DFT results

At the r²SCAN level, cleavage through a sheet of La on Cu sites in the (111) plane of Cu (copper) in Fm-3m (lanthanum sheet concentration 4.52/nm², equivalent to 1 in every 4 primitive planar cells, neutral supercell, split at an interlayer distance of 2.06 Å) (remark: not checked against measurements; the guests by themselves already part the crystal) shows an energy per unit cross-sectional area to cleave into two relaxed surfaces of 1.541 J/m². At the r²SCAN level, cleavage through a sheet of Nb on Al sites in the (111) plane of Al (aluminum) in Fm-3m (niobium sheet concentration 3.63/nm², equivalent to 1 in every 4 primitive planar cells, neutral supercell, split at an interlayer distance of 2.30 Å) (remark: not checked against measurements) shows an energy per unit cross-sectional area to cleave into two relaxed surfaces of 2.06 J/m². At the RPBE on rescaled PBEsol geometries level, cleavage on the (111) plane of Co (cobalt) in Fm-3m (fracture between adjacent planes of atoms initially 2.00 Å apart) (remark: not checked against measurements) shows a relaxed cleavage energy (sum over both faces, 1×1 cell) of 3.70 J/m², an ideal work of separation W_sep to create two unrelaxed surfaces of 3.80 J/m² and a critical cleavage stress σc for rigid separation, estimated at the PBEsol peak-stress opening of 28.6 GPa.